Calculated properties

| Compound | Case | Functional | Remark | Result |
|---|---|---|---|---|
| C$_2$H$_5$ + O → C$_2$H$_4$ + OH reaction with all species adsorbed on Ru(10$\bar{1}$5) | - | r2SCAN+rVV10//rev-vdW-DF2 | not checked against measurements | reaction energy E$_{rxn}$, non-interacting separate adsorbates -0.14 eV |
| reaction Mo(CH3C(CH2)(CH3)N)((CH3)3CN)(N(CH3)2)2* → Mo((CH3)3CN)(N(CH3)2)2* + CH3C(CH2)(CH3)N* on Si-terminated hexagonal MoSi2(10-11) | - | rev-vdW-DF2 | this method puts whole depositions too far uphill | reaction energy E$_{rxn}$, non-interacting separate adsorbates -0.64 eV |
| cyclo[CH(O)CHCH$_2$CHCHCH]* + O* → cyclo[CCH(O)CHCH$_2$CHCH]* + OH* on Ir(211) | - | rev-vdW-DF2 | not checked against measurements | reaction energy E$_{rxn}$, non-interacting separate adsorbates 0.37 eV |
| a-WO$_3$ with 4.1 OH/nm² (W native oxide model) | reaction O-H* + Ru(EtCp)2 → O-Ru(EtCp)* + EtCpH (Ru(EtCp)2 = bis(ethylcyclopentadienyl)ruthenium), 1.46 nm² cell | rev-vdW-DF2//r2SCAN+rVV10 | not checked against measurements; one patch of a glass that a learned potential made | reaction energy before product desorption, relative to the separated reactants -0.30 eV; E(separated products) − E(separated reactants) 0.91 eV; desorption energy of the gaseous by-product 1.21 eV |
| hydroxylated wurtzite ZnO(0001) with 5.6 bridging OH/nm² | reaction OH* + CF3COOH → O2CCF3* + H2O (surface group's replacement), 1.08 nm² cell | HSE06-D3(BJ)//r2SCAN+rVV10 | not checked against measurements; the polar slab has an unscreened field | reaction energy from separated reactants to separated products, best site found -1.44 eV |
| bare Mo(110) | reaction Ru(EtCp)2 → Ru(EtCp)* + EtCp* (Ru(EtCp)2 = bis(ethylcyclopentadienyl)ruthenium) at a full inhibitor layer of butanethiol (bound by BuSH → C4H9S* + ½ H2; 5.9 per nm²), less one molecule per cell,, 1.54 nm² cell | optB88-vdW//r2SCAN+rVV10 | not checked against measurements; a product has no bond to the surface, and might desorb; the inhibitors move aside, over an unknown barrier | reaction energy before product desorption, relative to the separated reactants 0.46 eV |
| decomposition of adsorbed Mo(HCl)(NH$_2$)Cl to adsorbed Mo(NH$_2$)Cl and HCl over the Mo/N-terminated (001) surface of β-Mo$_2$N | - | rev-vdW-DF2 | this method puts whole depositions too far uphill; the program warned about an electronic state | reaction energy E$_{rxn}$, non-interacting separate adsorbates 0.00 eV |
| CH$_3$CCH$_2$ + O → CH$_3$CCH + OH reaction with all species adsorbed on W(110) | - | rev-vdW-DF2 | not checked against measurements | reaction energy E$_{rxn}$, non-interacting separate adsorbates -0.08 eV |
| methylated amorphous SiO2 (a model of SiOCH), with 2.8 Si-CH3 and 1.4 OH per nm² | reaction O-H* + SiMe3(NMe2) → O-SiMe3* + HNMe2 (SiMe3(NMe2) = (dimethylamino)trimethylsilane), 1.45 nm² cell | r2SCAN+rVV10 | not checked against measurements; one patch of a glass that a learned potential made; the slab may have a lower form | reaction energy before product desorption, relative to the separated reactants -1.41 eV; E(separated products) − E(separated reactants) -1.00 eV; desorption energy of the gaseous by-product 0.41 eV |
| adsorbed Si$_3$H$_8$ + adsorbed Cl → adsorbed SiH$_3$SiH$_2$SiH$_2$ + adsorbed HCl on Si-terminated CoSi$_2$(111) | - | r2SCAN+rVV10//rev-vdW-DF2 | not checked against measurements; an adsorbed state has a lower form, perhaps behind a barrier; a pose with a barely broken bond is lower | reaction energy E$_{rxn}$, non-interacting separate adsorbates 0.08 eV |
| the reaction CH2CHCHCH2* → CH2CHCHCH* + H* on Si-terminated C54-TiSi2(111) | - | RPBE//rev-vdW-DF2 | not checked against measurements; the surface itself rearranges | reaction energy E$_{rxn}$, non-interacting separate adsorbates 0.50 eV |
| W(CH$_3$)* + H* → W* + CH$_4$* on the silicon-terminated (112) surface of tetragonal WSi$_2$ | - | RPBE//rev-vdW-DF2 | this method puts whole depositions too far uphill | reaction energy E$_{rxn}$, non-interacting separate adsorbates 0.85 eV |
| the reaction CH3C(CH2)NH2* → CH3C(CH)NH2* + H* on Al/Ni-terminated NiAl(110) | - | rev-vdW-DF2 | not checked against measurements | reaction energy E$_{rxn}$, non-interacting separate adsorbates 0.05 eV |
| surface reaction BH$_3$_ads → BH$_2$_ads + H_ads on Rh(111) with 7.0 × 10¹⁴ cm⁻² of preadsorbed Cl | 1.01 nm² cell | rev-vdW-DF2 | not checked against measurements | reaction energy E$_{rxn}$, non-interacting separate adsorbates -0.32 eV |
| CH$_3$O(ads) → CH$_3$(ads) + O(ads) on Si-terminated RhSi(011) (MnP type, axes b < a < c) | - | rev-vdW-DF2 | not checked against measurements | reaction energy E$_{rxn}$, non-interacting separate adsorbates 0.15 eV |
| AlH(CH$_3$)$_2$(ad) → Al(CH$_3$)$_2$(ad) + H(ad) on Al/Sc-terminated Al$_3$Sc(111) precovered with 16.4 × 10¹⁴ Al atoms/cm² | 1.16 nm² cell | RPBE//rev-vdW-DF2 | this method puts whole depositions too far uphill; the surface itself rearranges; the layer rearranges into a lower form than its reference; an adsorbed state may be short-lived | reaction energy E$_{rxn}$, non-interacting separate adsorbates 0.33 eV |